First-principles data

With r2SCAN, we obtain for tetragonal Ni₇ZnAs₂ (I4/mmm, no. 139) a PDOS(EF) of nickel 3d orbitals per eV per atom of Ni of 0.51, a PDOS(EF) of zinc 3d orbitals per eV per atom of Zn of 0.020, a PDOS(EF) of arsenic 4s orbitals per eV per atom of As of 0.037 and a PDOS(EF) of arsenic 4p orbitals per eV per atom of As of 0.32. Calculations on monoclinic La₂Au₂As₃ (C2/m, no. 12) with r2SCAN yield a PDOS(EF) of lanthanum 5d orbitals per eV per atom of La of 0.019, a PDOS(EF) of lanthanum 4f orbitals per eV per atom of La of 0.012, a PDOS(EF) of gold 5d orbitals per eV per atom of Au of 0.009, a PDOS(EF) of arsenic 4s orbitals per eV per atom of As of 0.002 and a PDOS(EF) of arsenic 4p orbitals per eV per atom of As of 0.023. Calculations on Y3TaB7 (Cmcm) with r2SCAN yield a PDOS(EF) of yttrium 4d orbitals per eV per atom of Y of 0.52, a PDOS(EF) of tantalum 5d orbitals per eV per atom of Ta of 0.51 and a PDOS(EF) of boron 2p orbitals per eV per atom of B of 0.15. With r2SCAN, we obtain for orthorhombic Y₂NiSn₄ (Amm2, no. 38) a PDOS(EF) of yttrium 4d orbitals per eV per atom of Y of 0.50, a PDOS(EF) of nickel 3d orbitals per eV per atom of Ni of 0.41, a PDOS(EF) of tin 5s orbitals per eV per atom of Sn of 0.041 and a PDOS(EF) of tin 5p orbitals per eV per atom of Sn of 0.23.